Rb$_{3}$Na$_{3}$Cd$_{6}$AsP$_{5}$ (P31m, #157) | PET-OMat-S (machine-learned potential) | bulk modulus 29 GPa
UGe$_{2}$ (Cmmm, #65), (100)-plane biaxial strain: +4.5% | HSE06 | magnetic moment 0.6 μB per atom; vs lab value: unstrained UGe2 (Cmmm): saturation moment per atom = 0.467 μB